solid scandium 2,4-pentanedionate (Sc(C5H7O2)3), molecular crystal, space group Pbca, 8 formula units per primitive cell, hypothetical packing copied from the V analogue; rev-vdW-DF2; density ρ 1.361 g/cm³; shortest lattice parameter 13.412 angstrom; middle lattice constant 15.136 angstrom; maximum cell length 16.456 angstrom; lowest zone-center optical phonon frequency 20 cm-1
solid Zn(C8H11N2)(Et) (C8H11N2 has SMILES CC(C)N=Cc1ccc[n-]1), molecular crystal, space group P21/c, 4 formula units per primitive cell; rev-vdW-DF2; density ρ 1.422 g/cm³; lattice parameter (unique axis) 8.115 angstrom
solid Mo(C5Me5)(NtBu)Cl2, crystalline molecular solid of P212121 symmetry, 4 formula units per primitive unit cell; rev-vdW-DF2; density ρ 1.448 g/cm³; shortest lattice parameter 8.557 angstrom; middle lattice constant 11.801 angstrom; maximum cell length 16.954 angstrom
monoclinic (P21/c) Hf0.5Zr0.5O2 with La on 12.5% of the cation sites and Nb on 12.5% of the cation sites, stress-free, one quasi-random Hf12Zr12La4Nb4O64 cell; r²SCAN+rVV10 (remark: the monoclinic phase is strongly distorted); density ρ 7.458 g/cm³; ω_eff of the polar phonons 300 cm-1
Al2Ca (Fd-3m), randomly placed Ca atoms on Al sites, 5.9 per 100 lattice sites, or 9% of the Al sites; DFT-PBEsol; density ρ 2.39 g/cm³; relative volume difference from the pristine crystal with the same number of sites (uncertain by 0.5 percentage points or more) 6.8 %
Ta,N-codoped polar orthorhombic HfO2 (Pca2₁) with Ta on 3.12% of cation sites and N on 1.56% of anion sites, fully relaxed, single Hf31TaO63N SQS; r²SCAN+rVV10; density ρ 10.576 g/cm³; ω_eff of the polar phonons 312 cm-1
solid Zn(C4H11NO)(acac)2 (C4H11NO has SMILES CN(C)CCO), molecular crystal, space group P-1, Z = 2 in the primitive cell; rev-vdW-DF2; density ρ 1.393 g/cm³
TiC (titanium carbide) (Fm-3m), random distribution of O on the C sublattice, 6% of C sites, equivalent to 2.9 per 100 total lattice sites; DFT-PBEsol; density ρ 5.04 g/cm³; relative volume difference from the pristine crystal with the same number of sites (uncertain by 0.5 percentage points or more) -0.1 %
Al-doped tetragonal (P42/nmc) ZrO2 with Al on 6.25% of cation sites and compensating vacancies on 1.56% of O sites, epitaxially strained to the (111) plane of the polar phase at -3% biaxial strain, in its own lowest-energy orientation, single Zr30Al2O63 SQS; r²SCAN+rVV10 (remark: the tetragonal cell is distorted, and is tetragonal only on average); density ρ 5.929 g/cm³; ω_eff of the polar phonons 242 cm-1
P42/nmc tetragonal ZrO2 containing 3.12% strontium and 6.25% tantalum on the metal sites, fully relaxed, single Zr29Ta2SrO64 SQS; r²SCAN+rVV10; density ρ 6.323 g/cm³; ω_eff of the polar phonons 208 cm-1
wz-AlN:Mg,Si with 16.7% Mg and 16.7% Si as percentages of all cation sites, (0001) film, -3% biaxial strain, one Al32Mg8Si8N48 SQS; r²SCAN+rVV10; density ρ 3.372 g/cm³; ω_eff,⊥ of the polar phonons (⊥ c) 702 cm-1; effective polar phonon frequency along c 647 cm-1
monoclinic (P21/c) HfO2 with La on 6.25% of the cation sites, Si on 3.12% of the cation sites and compensating vacancies on 1.56% of the O sites, stress-free, one quasi-random Hf29La2SiO63 cell; r²SCAN+rVV10; density ρ 9.594 g/cm³; ω_eff of the polar phonons 327 cm-1